Calculated properties

[DFT-HSE06] interstitial H near the interface of Si4O5N2 on Si(001), 1.3 Å into the Si from interface 1, bonded to 1 Si at charge +1, bonded to 1 Si at charge -1 (remark: one site in one model; shallow levels aren't counted; includes a wider rearrangement of the stack; its depth differs with its charge): q(E_F = E_VBM), Si = 1 e, thermodynamically stable charge state for E_F at the Si CBM = -1 e
[r2SCAN on PBEsol geometries] Pd1 Si1 (space group #62), randomly distributed Si vacancies, 12% of Si sites, equivalent to 6.2 per 100 total lattice sites (remark: a cell changed shape, which a film might not allow): approx. Si share of PDOS(E_F) = 22 %, approx. Pd share of PDOS(E_F) = 78 %
[r2SCAN+rVV10] substrate-free ZrO2 film 6 cation layers thick, cut parallel to the (101) plane of the tetragonal P42/nmc crystal, indexed on a 3.6 × 3.6 × 5.2 Å cell, bare, doped with 1 La for Zr and 1 interstitial H per 45 Å² cell, dopants in the middle layers (remark: not checked against measurements; the k-mesh can miss a band edge): ionization energy of the surface with the higher vacuum level = 7.18 eV, ionization energy of the surface with the lower vacuum level = 6.85 eV, electron affinity of the surface with the higher vacuum level = 3.11 eV, electron affinity (EA) on the lower-vacuum-level side = 2.77 eV, theoretical E_g (counting any surface states) = 4.08 eV
[PBEsol on HSE06 geometries] c-Si, C–vacancy pair, charge +1, spin 1/2, about C3v symmetry, nucleus: Si with 4 Si at 2.35 to 2.41 Å, 3.75 Å from the atom with the most spin, mean of 6 alike (remark: sensitive to the k-mesh; the isotropic part lacks core polarization): ²⁹Si isotropic hyperfine coupling constant = -5.20 MHz, ²⁹Si dipolar hyperfine coupling T (A∥ = a_iso + 2T) = -1.34 MHz
[r2SCAN-D4//ωB97X-D3(BJ)] gas-phase dissociative ionization e⁻ + MoCp2H2 → MoCpH2⁺ (rearranged) + Cp + 2 e⁻ (remark: not checked against measurements): thermochemical threshold at 0 K = 11.51 eV
[detailed balance with unit sticking on rev-vdW-DF2] Co(Me-amd)2 adsorbed on Co/Si-terminated CoSi(100), Me-amd: N,N'-dimethylacetamidinate (remark: this method missed its lab check on binding energies): lg(k_des/s⁻¹) at T = 200 °C = -27.0, lg(k_des/s⁻¹) at T = 300 °C = -18.2, lg(k_des/s⁻¹) at T = 400 °C = -12.0
[DFT-r2SCAN] InGaZnO4 (space group P2/m), Zr on Ga's site, with its cations ordered, in its lowest form at each charge (remark: not checked against measurements): charge-state +1 relaxation volume, Fermi level pinned to the valence band edge = 11.9 Å3, ΔV_rel (q = +1, E_F = E_C) = 15.1 Å3, dE_f/dε_∥ ((001) biaxial strain, tension positive, charge state +1, E_F = E_VBM) = 37 meV/%, rate of change of formation energy with axial tensile strain, stress applied along [100] only, charge +1, electron chemical potential at the valence band maximum = 14 meV/%
[PBE0-D3(BJ)//ωB97X-D3(BJ)] gas-phase dissociation WOCl4(PMe3) → WOCl4 + PMe3 (remark: not checked against measurements): BDE at 0 K = 1.14 eV
[rev-vdW-DF2] H2 on Si-terminated tetragonal WSi2(112) (remark: this method missed its lab check on binding energies): adsorption Gibbs free energy ΔG_ads(T, p) at T = 200 °C and p = 10 Pa, harmonic approximation = 0.61 eV, adsorption Gibbs free energy ΔG_ads(T, p) at T = 300 °C and p = 10 Pa, harmonic approximation = 0.74 eV, adsorption Gibbs free energy ΔG_ads(T, p) at T = 400 °C and p = 10 Pa, harmonic approximation = 0.87 eV
[ωB97M-V without VV10//ωB97X-D3(BJ)] gaseous Sb(CF3)3, name: tris(trifluoromethyl)antimony (remark: not checked against measurements): static electronic polarizability (α_xx + α_yy + α_zz)/3 = 13.0 Å3
[r2SCAN + a Boltzmann size-effect model] ZrAu3 (space group Pmmn), (011) top surface, current in that plane and perpendicular to [100], single crystal with fully diffuse surfaces, with the a axis shorter than b (remark: not checked against measurements; its bulk resistivity comes from a calculation that missed its lab check): electrical resistivity as a 5 nm thin film at 295 K = 44.6 μΩ·cm, electrical resistivity as a 10 nm thin film at 295 K = 36.4 μΩ·cm, electrical resistivity as a 20 nm thin film at 295 K = 32.4 μΩ·cm
[DFT-r2SCAN] boron-doped ZrO2, antipolar orthorhombic phase (Pbca), 12.5% of cation sites doped, 3.12% of oxygen sites vacant as compensation, σ = 0, single SQS configuration, Zr28B4O62 (remark: not checked against measurements): minimum pseudocubic lattice parameter = 5.053 Å, pseudocubic lattice parameter b_pc, with a_pc ≤ b_pc ≤ c_pc = 5.126 Å, longest pseudocubic lattice constant = 5.235 Å